Computed values

BLYP+D3(BJ) predicts that BaO₆SeSrZn in F4̄3m has a calculated band gap of 0.00 eV.
BLYP gives ordered PbS₀.₇₅Se₀.₂₅ (010) in P2₁/m (thickness t = 10.5 Å) a calculated smallest direct gap of 1.085 eV.
r2SCAN gives a neutral vacancy on the silicon sublattice (next to 1 Mo, 5 Si and 4 W) in ordered W₀.₅Mo₀.₅Ge₀.₅Si₁.₅ in P4/mmm (48-site supercell) an electronic density of states near the Fermi level (within about 0.4 eV) of 0.249 states/eV per atom.
r2SCAN gives GaInNSb (100) in Pmn2₁ (thickness t = 11.5 Å) an ionization potential of 4.76 eV.
PBEsol+D3 gives a (010) film of Ag2AlF5 (about 14 Å thick (on the ordered crystal's own axes), with Br for the outermost F) a calculated smallest direct gap of 0.522 eV.
HSEsol predicts that Cs₂STe₂Zn₂ (010) in C2/m (thickness t = 11.0 Å) has a calculated smallest direct gap of 2.818 eV.
r2SCAN gives Ti4TaRu5 in P4/mmm a lattice constant a of 3.082 angstrom, a unit-cell edge length c of 15.44 angstrom, a density ρ of 9.939 g/cm^3, a ⟨dNN⟩ of 2.659 angstrom and a shortest nearest-neighbor distance of 2.640 angstrom.
r2SCAN+D3(BJ) predicts that ZrTiSe2Te2 in P2/m has a formation energy of -1.17 eV atom⁻¹.